compound & symmetry & case & method & remark & result \\
\hline
Ni$_3$Ge(100) slab & #59 & 8.1 Å film & DFT-PBEsol & - & work function φ 5.05 eV \\
BiPbO$_2$F(001) slab & #11 & 14.4 Å film & DFT (r2SCAN) & - & calculated energy gap 2.86 eV \\
Mo$_2$Si$_3$C$_5$ & #8 & point defect H$_{\mathrm{i}}^{0}$, 30-atom cell & HISS & doubtful: the average over energy may be far from the value at the Fermi level itself, and can even change the other way & mean density of states in a window of roughly ±0.4 eV centred on E$_F$ 0.171 states/eV per atom \\
InAg$_4$(0001) slab & #166 & 11.7 Å film & DFT-PBEsol & - & γ$_{surf}$ 1.08 J/m2 \\
YScAuAg & P4mm & - & DFT-PBEsol & without LO-TO splitting & maximum zone-center phonon frequency (no LO-TO splitting) 206 cm-1 \\
T′-La-438 & - & point defect Ti$_{\mathrm{Ni}}$ (site 1 of 2), 1 in 6 & DFT-PBEsol & - & mean density of states in a window of roughly ±0.4 eV centred on E$_F$ 0.189 states/eV per atom; spin polarization around the Fermi energy -14.86 %; total spin moment per cell 2.143 Bohr magnetons; largest single-site spin moment (m$_{max}$) 0.910 Bohr magnetons \\
Pd$_7$MgSb$_2$As$_2$(100) slab & #12 & 8.1 Å film & hybrid DFT (HSE06) & - & mean density of states in a window of roughly ±0.2 eV centred on E$_F$ 0.281 states/eV per atom \\
AlV$_3$(010) slab & #65 & 6.4 Å film & hybrid DFT (HSE06) & - & work function φ 4.78 eV \\
Al$_5$GaMn$_4$(100) slab & #12 & 11.8 Å film & TASK & - & total magnetic moment per atom 1.42 μB/atom \\
CoI$_2$O$_6$(100) slab & #4 & 10.8 Å film & HSE12 & - & electron affinity χ 2.99 eV \\
W$_8$Ge$_2$GaSi$_{13}$ & #44 & far pair & mBEEF & - & mean density of states in a window of roughly ±0.4 eV centred on E$_F$ 0.197 states/eV per atom \\
CuYSi$_3$ & #10 & - & OFR2 & - & calculated energy gap 0.00 eV \\